We ran DD-PBE0 on HSE06 geometries on C on O's site next to Ta on Hf's site in monoclinic HfO2 (P21/c) (charge +2, spin 1/2, on the O site with 3 Hf at a mean 2.08 Å, about C1 symmetry, nucleus: Ta with 6 O at 1.98 to 2.19 Å and 1 C at 2.05 Å, part of the defect, 2.05 Å from the atom with the most spin) (remark: transition-metal guests' couplings missed their lab check; the orbital term is left out, and may be large; the isotropic part lacks core polarization) and found that its A$_{dip}$(¹⁸¹Ta) (A∥ = A$_{iso}$ + 2A_dip) is -7.25 MHz.